{"compound": "CsCl-type YAl", "method": "vdW-DF2", "density of states within about 0.2 eV of the Fermi level [states/eV per atom]": 0.418, "mean Fermi velocity [10⁵ m/s]": 5.313}
{"compound": "MgZn2Hg2Te5 (magnesium zinc mercury telluride)", "space_group": "Imm2, No. 44", "method": "TM", "electron effective mass [electron masses]": 0.07}